Within DFT (r2SCAN), UCo$_2$Si$_2$ (Fmmm) (+1% equibiaxial strain in (001)) is found to have a total magnetic moment per atom of 0.29 μ_B/atom.
Y$_3$CoAlS$_7$ (P6$_3$) was studied in DFT (r2SCAN), where its total magnetic moment per atom equals 0.18 μ_B/atom.